the gas-phase reaction InMe2(NHiPr) → InMe2(NH2) + propene was studied in r²SCAN-D4//PBE0-D3(BJ) (remark: not checked against measurements), where its enthalpy of reaction at 298 K equals 66.7 kJ mol⁻¹.
Within optB88-vdW//PBE0-D3(BJ), the gas-phase reaction CH3N(CH3)CHCH2 → CH3N(CH2)CHCH2 + H (remark: not checked against measurements) is found to have an enthalpy of reaction at 298 K of 363.6 kJ mol⁻¹.
the protolytic elimination of CH₃CHCH₂ from Rh(CH₂CHCH₂)₃ + HI to form Rh(CH₂CHCH₂)₂I in the gas phase was studied in ωB97M-V//ωB97X-D3(BJ) (remark: this method missed its lab check on transition metals' reaction enthalpies), where its ΔH_rxn at 298 K equals -82.7 kJ mol⁻¹, its Gibbs free energy of reaction at 100 °C and 1 bar equals -99.8 kJ mol⁻¹, its Gibbs free energy of reaction at 200 °C and 1 bar equals -103.6 kJ mol⁻¹, its Gibbs free energy of reaction at 300 °C and 1 bar equals -107.1 kJ mol⁻¹ and its Gibbs free energy of reaction at 400 °C and 1 bar equals -110.4 kJ mol⁻¹.
Within ωB97M-V//PBE0-D3(BJ), the gas-phase reaction AlH2(NEt2) → AlH3 + EtN=CHMe (remark: not checked against measurements) is found to have an enthalpy of reaction at 298 K of 167.5 kJ mol⁻¹, a reaction Gibbs energy, Δ_rG, at T = 298 K and p = 1 bar of 119 kJ mol⁻¹, a reaction Gibbs energy, Δ_rG, at T = 500 K and p = 1 bar of 85 kJ mol⁻¹ and a reaction Gibbs energy, Δ_rG, at T = 700 K and p = 1 bar of 52 kJ mol⁻¹.